{"formula": "monoclinic ordered Si1.5Ge0.5C3", "sg": "Cm", "case": "+1.5% (100) biaxial strain, out-of-plane dimension fixed", "xc": "PBEsol", "wavenumber of the lowest-lying optical phonon at the Brillouin zone centre (negative if imaginary) [cm-1]": 145.3}
{"formula": "orthorhombic ordered AgGa0.5Al0.5O2", "sg": "Pnnm", "xc": "PBEsol", "Debye characteristic temperature from elastic data [K]": 426.4}
{"formula": "AuCd-type MoIr", "case": "[001] axis strained uniaxially by -3%", "xc": "r2SCAN", "remark": "doubtful", "total energy per atom referenced to zero strain [meV/atom]": 22.34}
{"formula": "hexagonal BaSnTeO6", "sg": "P-6c2", "case": "lattice fixed to that of BaGeTeO6", "xc": "r2SCAN", "static k value": 8.1}
{"formula": "monoclinic Ta2Rh3Au", "sg": "Pm", "xc": "r2SCAN", "volume per atom [Å3/atom]": 15.6}
{"formula": "tetragonal PbSe2", "sg": "I4/mcm", "case": "[100] axis strained uniaxially by +0.75%", "xc": "GFN1-xTB (tight binding)", "wavenumber of the lowest-lying optical phonon at the Brillouin zone centre (negative if imaginary) [cm-1]": 37.36}
{"formula": "tetragonal RhCo2Sn", "sg": "P4/mmm", "xc": "r2SCAN", "volume per atom [Å3/atom]": 14.2}
{"formula": "YZr3", "sg": "P4/mmm", "xc": "HSE12", "remark": "without LO-TO splitting", "top zone-centre optical mode [cm-1]": 185}
{"formula": "orthorhombic MgZn2S2Te", "sg": "Imm2", "case": "[100] axis strained uniaxially by -0.8%", "xc": "PBEsol", "wavenumber of the lowest-lying optical phonon at the Brillouin zone centre (negative if imaginary) [cm-1]": 51.61, "lattice thermal conductivity (κ_xx + κ_yy + κ_zz)/3 at 300 K [W/(m K)]": 8.145, "average lattice thermal conductivity of the isotopically pure crystal at 300 K [W/(m K)]": 8.455}
{"formula": "Sn3GeSi", "sg": "R3m", "xc": "r2SCAN", "remark": "without LO-TO splitting", "top zone-centre optical mode [cm-1]": 360}
{"formula": "In6N3S2O", "sg": "C2/m", "xc": "SevenNet-l3i5 (machine-learned potential)", "remark": "doubtful: the cell is unstable against strain in DFT", "Hill-averaged shear modulus G_H [GPa]": 36.54, "E_Hill [GPa]": 96.75, "Hill-averaged Poisson ratio": 0.324, "polycrystalline P-wave velocity [km s⁻¹]": 4.559, "polycrystalline shear wave velocity [km s⁻¹]": 2.327, "Debye characteristic temperature from elastic data [K]": 304.1}
{"formula": "tetragonal CaTi2Pt2", "sg": "I4/mmm", "xc": "PET-OMat-S (machine-learned potential)", "wavenumber of the lowest-lying optical phonon at the Brillouin zone centre (negative if imaginary) [cm-1]": 107.9}
{"formula": "tetragonal Cu2AuSbSe4", "sg": "I-42m", "xc": "HISS", "remark": "doubtful", "calculated band gap [eV]": 0.52}
{"formula": "triclinic Na2InYIBr5", "sg": "P1", "xc": "r2SCAN", "volume per atom [Å3/atom]": 34.6}
{"formula": "rhombohedral ordered In0.5Ga0.5As", "sg": "R-3m", "experimental value": "In0.5Ga0.5As (alloy, F-43m): band gap 0.75 eV", "xc": "vdW-DF-cx", "calculated band gap [eV]": 0.00}
{"formula": "rhombohedral Ta2MoWC3", "sg": "R3m", "xc": "PBEsol", "D(E) averaged from about 0.2 eV below to about 0.2 eV above E_F [states/eV per atom]": 0.462, "Hill-averaged shear modulus G_H [GPa]": 152.0, "E_Hill [GPa]": 392.5, "elastic tensor component C11 [GPa]": 532.9, "elastic tensor component C12 [GPa]": 162.1, "elastic tensor component C13 [GPa]": 229.9}